Computed values

r²SCAN+rVV10 predicts that C6H17AsN2O5 (space group P-1) has an average net Bader charge per C atom of 0.29 e, an average net Bader charge per H atom of 0.23 e, an average net Bader charge per As atom of 2.81 e, an average net Bader charge per O atom of -1.25 e and an average net Bader charge per N atom of -1.08 e.
r²SCAN+rVV10 predicts that UPCl10 (space group P-1, No. 2) has an average net Bader charge per U atom of 2.50 e, an average net Bader charge per P atom of 3.00 e and an average net Bader charge per Cl atom of -0.55 e.
DFT (r2SCAN) predicts that Hf2Co2Pt (space group P4/mbm) has an average net Bader charge per Hf atom of 1.63 e, an average net Bader charge per Co atom of -0.91 e and an average net Bader charge per Pt atom of -1.44 e.
DFT (r2SCAN) predicts that intermetallic ZrCu4Zn5 (space group P4/mmm, No. 123) has an average net Bader charge per Zr atom of 1.01 e, an average net Bader charge per Cu atom of -0.19 e and an average net Bader charge per Zn atom of -0.05 e.
r²SCAN+rVV10 predicts that C38H16Cl8O4S4 (space group P-1, No. 2) has an average net Bader charge per C atom of 0.08 e, an average net Bader charge per H atom of 0.10 e, an average net Bader charge per O atom of -1.16 e, an average net Bader charge per S atom of 0.38 e and an average net Bader charge per Cl atom of -0.18 e.
r²SCAN+U predicts that V2CoBaNa2O8 (space group P-3, No. 147) has an average net Bader charge per Na atom of 0.89 e, an average net Bader charge per Ba atom of 1.64 e, an average net Bader charge per Co atom of 1.49 e, an average net Bader charge per V atom of 2.23 e and an average net Bader charge per O atom of -1.17 e.
r²SCAN+rVV10 predicts that C15H16O4S (space group P-1, No. 2) has an average net Bader charge per C atom of 0.07 e, an average net Bader charge per H atom of 0.05 e, an average net Bader charge per O atom of -1.29 e and an average net Bader charge per S atom of 3.19 e.
DFT (r2SCAN) gives Ag3Sn (space group Cmcm) an average net Bader charge per Ag atom of -0.08 e and an average net Bader charge per Sn atom of 0.25 e.
DFT (r2SCAN) gives intermetallic Sr4PdPt (space group I4_1/amd, No. 141) an average net Bader charge per Sr atom of 1.19 e, an average net Bader charge per Pd atom of -2.27 e and an average net Bader charge per Pt atom of -2.48 e.
DFT (r2SCAN) gives intermetallic Ca2PdPt3Sn4 (space group P-4m2, No. 115) an average net Bader charge per Ca atom of 1.47 e, an average net Bader charge per Pd atom of -0.70 e, an average net Bader charge per Pt atom of -1.40 e and an average net Bader charge per Sn atom of 0.49 e.
r²SCAN+U gives rubidium strontium uranium bromide (RbSrUBr6) (space group P-31c, No. 163) an average net Bader charge per Rb atom of 0.88 e, an average net Bader charge per Sr atom of 1.60 e, an average net Bader charge per U atom of 2.03 e and an average net Bader charge per Br atom of -0.75 e.
DFT (r2SCAN) gives Cs3LiP2O7 (space group C2221) an average net Bader charge per Cs atom of 0.88 e, an average net Bader charge per Li atom of 0.91 e, an average net Bader charge per P atom of 3.84 e and an average net Bader charge per O atom of -1.61 e.